| formula | system | functional | remark | result |
|---|---|---|---|---|
| hydroxylated α-cristobalite SiO<sub>2</sub>(101) (4.9 OH/nm², single silanols) | etch step (*O)SiF3 + CF2(g) → SiF3-CF2-*O (CF2 inserting into the Si-O back bond; once the site has reacted with 2 HF), supercell cross-section 1.63 nm² | transition-state theory on rev-vdW-DF2//r2SCAN+rVV10 | r2SCAN+rVV10 missed its lab check on barriers | log10 reaction rate (s⁻¹ per free site, from gas, 1 Torr, 25 °C) -7.4; log10 reaction rate (s⁻¹ per free site, from gas, 1 Torr, 250 °C) -4.2; log10 reaction rate (s⁻¹ per free site, from gas, 1 Torr, 600 °C) -2.4; log₁₀[k(25 °C)/s⁻¹] for reaction from the adsorbed complex -1.0; log₁₀[k(250 °C)/s⁻¹] for reaction from the adsorbed complex 4.1; log₁₀[k(600 °C)/s⁻¹] for reaction from the adsorbed complex 6.8 |
| Si(100)-(2×1):F with one F on each dimer atom | etch step (*Si)2(*SiF)Si• + SF6(g) → (*Si)2(*SiF)SiF + SF5(g) (the dangling bond taking F from SF6), 1.18 nm^2 surface supercell | transition-state theory on HSE06-D3(BJ)//r2SCAN+rVV10 with a ωB97M-V cluster correction | r2SCAN+rVV10 missed its lab check on barriers; semilocal DFT tends to lower or remove radicals' barriers | log10 of the rate per empty site in s⁻¹ for gas-phase reactant at 1 Torr crossing the barrier at 25 °C -7.0; log10 of the rate per empty site in s⁻¹ for gas-phase reactant at 1 Torr crossing the barrier at 250 °C -2.4; log10 of the rate per empty site in s⁻¹ for gas-phase reactant at 1 Torr crossing the barrier at 600 °C 0.2; log10 of the rate coefficient in s⁻¹ for crossing the activation barrier from the adsorbed state, 25 °C 0.3; log10 of the rate coefficient in s⁻¹ for crossing the activation barrier from the adsorbed state, 250 °C 6.0 |
| H-terminated Si(001)-(2×1) | reaction SiH4(g) + H* → SiH3* + H2(g) (exchange with a surface group; the two bonds swap partners) at a surface Ge atom next to Si, periodic surface cell, 2.36 nm² | transition-state theory on ωB97M-V//r2SCAN+rVV10 with a CCSD(T) cluster correction | not checked against measurements | base-10 logarithm of the per-site rate (s⁻¹, per free site) of barrier crossing from the gas at 1 Torr and 400 °C -15.2; base-10 logarithm of the per-site rate (s⁻¹, per free site) of barrier crossing from the gas at 1 Torr and 600 °C -10.8; base-10 logarithm of the per-site rate (s⁻¹, per free site) of barrier crossing from the gas at 1 Torr and 800 °C -8.0; base-10 logarithm of the per-site rate (s⁻¹, per free site) of barrier crossing from the gas at 1 Torr and 1000 °C -6.1; lg(k/s⁻¹), adsorbed state → TS, at 400 °C -8.0 |
| Ge(111) capped by a monolayer of Cl, one on each topmost Ge | etch step (*Ge)3GeCl + H(g) → (*Ge)2GeHCl + *Ge• (H• breaking the Ge-Ge back bond), 1.25 nm^2 surface supercell | transition-state theory on HSE06-D3(BJ)//r2SCAN+rVV10 with a ωB97M-V cluster correction | r2SCAN+rVV10 missed its lab check on barriers; semilocal DFT tends to lower or remove radicals' barriers; the saddle may be that of another motion | log10 of the rate per empty site in s⁻¹ for gas-phase reactant at 1 Torr crossing the barrier at 25 °C 0.9; log10 of the rate per empty site in s⁻¹ for gas-phase reactant at 1 Torr crossing the barrier at 250 °C 2.7; log10 of the rate per empty site in s⁻¹ for gas-phase reactant at 1 Torr crossing the barrier at 600 °C 3.7 |
| H-covered Si(001)-2×1, with one C atom just under the site | reaction Si2H6(g) + H* → SiH3* + SiH4(g) (exchange with a surface group; the molecule's Si atom gives one of its own H atoms to the leaving group, and takes the surface's) at a surface Si atom, 2.36 nm² cell | transition-state theory on rev-vdW-DF2//r2SCAN+rVV10 | not checked against measurements | base-10 logarithm of the per-site rate (s⁻¹, per free site) of barrier crossing from the gas at 1 Torr and 400 °C -9.1; base-10 logarithm of the per-site rate (s⁻¹, per free site) of barrier crossing from the gas at 1 Torr and 600 °C -6.4; base-10 logarithm of the per-site rate (s⁻¹, per free site) of barrier crossing from the gas at 1 Torr and 800 °C -4.6; base-10 logarithm of the per-site rate (s⁻¹, per free site) of barrier crossing from the gas at 1 Torr and 1000 °C -3.4; lg(k/s⁻¹), adsorbed state → TS, at 400 °C -0.8; lg(k/s⁻¹), adsorbed state → TS, at 600 °C 2.2 |